Simulation summary

* BaCoRhGe2(100) surface [I-4m2], 4.1 Å thin film: DFT (r2SCAN) mean distance to the nearest neighbour 2.501 Å, distance between the film's outermost nuclei 3.114 Å, shortest distance between two atoms 2.251 Å
* CaAuBi2 [P4/nmm]: DFT (PBEsol) density of states within about 0.4 eV of the Fermi level 0.529 states/eV per atom
* RhPdZnAl [P4mm], (110) surface, 10.7 Å film: BEEF-vdW (remark: doubtful: it includes the strain energy of another functional's geometry) surface energy 1.47 J/m2
* Sc6ZnTe2(10-10) surface [P-62m], 20.0 Å thin film: PET-OMat-S (machine-learned potential) surface energy 0.76 J/m2